compound  space group  functional  remark  maximum zone-center phonon frequency (no LO-TO splitting) [cm^-1]
C10H4Br2N4S4  P21/c  r2SCAN+D3(BJ)  without LO-TO splitting  3224
ruthenium germanide (Ru2Ge)  P-62m  MACE-MPA-0 (machine-learned potential)  without LO-TO splitting  302
Co2Fe3Ni2 intermetallic  R3m  SevenNet-l3i5 (machine-learned potential)  without LO-TO splitting  383
SbGaCl6  C2  PET-MAD-S 1.6+D3(BJ) (machine-learned potential)  without LO-TO splitting  276
RbCdCl2Br  P4/mmm  BLYP  without LO-TO splitting  201
molybdenum cobalt gallium carbide (MoCoGaC)  P63mc  HSE06  without LO-TO splitting  639
NbVPt6 intermetallic  P4/mmm  MACE-MPA-0 (machine-learned potential)  without LO-TO splitting  231
CoCr2TiSe6  R3  PET-OMat-S (machine-learned potential)  without LO-TO splitting  261
tin gallium nitride (Sn3GaN)  Cmcm  r2SCAN  without LO-TO splitting  188
ordered CdS0.6Te0.4  Imm2  Stillinger-Weber (force field)  without LO-TO splitting  365
Cu3AsSe4  P-43m  PET-OMat-S (machine-learned potential)  without LO-TO splitting  202
lithium hafnium iridium germanide (LiHfIrGe)  F-43m  LDA  without LO-TO splitting  411
Cd3Zn2STe4  R3m  PET-OMAD-S (machine-learned potential)  without LO-TO splitting  276
sodium calcium indium fluoride (NaCaInF6)  P3  PET-MAD-S 1.6 (machine-learned potential)  without LO-TO splitting  446
CoSnNi6 intermetallic  P4/mmm  MACE-MPA-0 (machine-learned potential)  without LO-TO splitting  253
lutetium bismuth oxide (Lu2BiO2)  I4/mmm  SevenNet-0 (machine-learned potential)  without LO-TO splitting  424